PaUTc$_{2}$ (space group Fm$\bar{3}$m)
functional: GGA-PBE
ρ: 13.99 g/cm³
formation energy ΔE$_{cp}$ relative to the most competing phases: 129 meV per atom
cohesive energy of the solid: 6.78 eV/atom
electronic density of states at the Fermi level N(E$_{F}$): 1.91 per eV per atom